Calculated properties

crystal	system	method	remark	result
a-Al2O3 (7.2 OH/nm²)	C atom (in C2H5Zn; bonded to 2 H, C and Zn) of reacted ZnEt2 (split into C2H5Zn (on O) and C2H5 (on Al)), adsorbed at a surface density of 0.45 × 10¹⁴ per cm²	r²SCAN ΔSCF on r²SCAN+rVV10 geometries	its lab check passed, but had no case like this; one small patch, and a learned potential made the glass; the surface is metastable, as it has a lower form; other products may be lower	C 1s core ionization energy (relative to the vacuum level of the surface with no adsorbate, calibrated using one experimental peak) 288.49 eV
α-cristobalite SiO2(101) with 4.9 single silanols per nm²	C atom (in C6H15HfN2; bonded to 2 H, N and C) of the adsorbed product of the step O-Hf(NEtMe)3* → O-Hf(NEtMe)(NMeCHMe)* + HNEtMe (earlier: Hf(NEtMe)4 binds at O-H and loses NEtMe as HNEtMe), coverage 0.61 per nm²	HSE06 ΔSCF on r²SCAN+rVV10 geometries	its lab check passed, but had no case like this; the product may have lower forms	C 1s core ionization energy (relative to the vacuum level of the surface with no adsorbate, calibrated using one experimental peak) 290.83 eV
adsorbate-free Mo (110) facet	C atom (in C4H12NSi; bonded to 3 H and Si; C-Si 1.91 Å) of reacted SiMe3(NMe2) (split into C4H12NSi (on Mo) and CH3 (on Mo)), adsorbed at a surface density of 0.89 × 10¹⁴ per cm²	RPBE ΔSCF on r²SCAN+rVV10 geometries	its lab check passed, but had no case like this; other products may be lower	C 1s core-level binding energy relative to E_F (calibrated against one experimental peak) 284.02 eV
adsorbate-free Si(100) with buckled Si-Si dimers in a p(2×2) arrangement	C atom (bonded to 2 H and 2 C; 2.9 Å above the adsorbate-free surface's top heavy atom) of intact adsorbed BuSH, adsorbed at a surface density of 0.85 × 10¹⁴ per cm²	r²SCAN ΔSCF on r²SCAN+rVV10 geometries	its lab check passed, but had no case like this	C 1s core ionization energy (relative to the vacuum level of the surface with no adsorbate, calibrated using one experimental peak) 290.16 eV
Ir(111) with one fcc-bound O atom per four top-layer Ir atoms (2×2 periodicity)	C atom (bonded to 3 H and C) of intact adsorbed EtOH, adsorbed at a surface density of 0.98 × 10¹⁴ per cm²	RPBE ΔSCF on r²SCAN+rVV10 geometries	-	C 1s core-level binding energy relative to E_F (calibrated against one experimental peak) 284.50 eV
bare monoclinic HfO2(001)	C atom (in C5H7O2; bonded to O and 2 C; one of 2 alike) of reacted acetylacetone (enol) (split into C5H7O2 (on Hf) and H (on O)), coverage 0.95 per nm²	PBEsol ΔSCF on r²SCAN+rVV10 geometries	its lab check passed, but had no case like this; the surface is metastable, as it has a lower form; other products may be lower; less sure, as electrons probably drifted into a level that the hole pulls down	C 1s core ionization energy (relative to the vacuum level of the surface with no adsorbate, calibrated using one experimental peak) 293.04 eV
bare Rh(111)	C atom (bonded to 3 H and C) of intact adsorbed EtSH, coverage 1.01 per nm²	RPBE ΔSCF on r²SCAN+rVV10 geometries	its lab check passed, but had no case like this; at best metastable, as a reacted form is lower; the hole is probably overscreened in this small cell	C 1s core-level binding energy relative to E_F (calibrated against one experimental peak) 285.11 eV
adsorbate-free Ru (0001) facet	C atom (in C4H4S; bonded to H, C and S, and to Ru of the surface) of reacted thiophene (rearranged), adsorbed at a surface density of 0.99 × 10¹⁴ per cm²	RPBE ΔSCF on r²SCAN+rVV10 geometries	its lab check passed, but had no case like this; other products may be lower	C 1s core-level binding energy relative to E_F (calibrated against one experimental peak) 284.21 eV
clean RuAl(110)	C atom (bonded to H, 2 C and Ru; C-C 1.44 to 1.46 Å, C-Ru 2.12 Å; one of 2 alike) of intact adsorbed Ru(EtCp)2, adsorbed at a surface density of 1.00 × 10¹⁴ per cm²	PBEsol ΔSCF on r²SCAN+rVV10 geometries	its lab check passed, but had no case like this; partly dissociated, with a bond stretched by over 18%; at best metastable, as a reacted form is lower	C 1s core-level binding energy relative to E_F (calibrated against one experimental peak) 284.27 eV
gaseous butylphosphonic acid (BuPO3H2)	C atom (bonded to 2 H and 2 C; C-C 1.52 Å), molecule in vacuo	RPBE ΔSCF on r²SCAN+rVV10 geometries	-	C 1s core-electron binding energy (CEBE) relative to vacuum after calibration to a single measured line 290.66 eV; C 1s binding energy shift relative to C bonded to 4 H in gas-phase CH4 -0.18 eV